DFT results

DFT (PBEsol) predicts that YGaAl2N4 in Pmm2 (+1.2% uniaxial strain along [010]) (remark: without LO-TO splitting) has a maximum zone-center phonon frequency (no LO-TO splitting) of 701 cm-1.